- PrTe2Se (space group Cmcm): r2SCAN+rVV10 d_NN(Pr–Se) 3.02 Å, first-neighbor distance r(Te–Te) 3.03 Å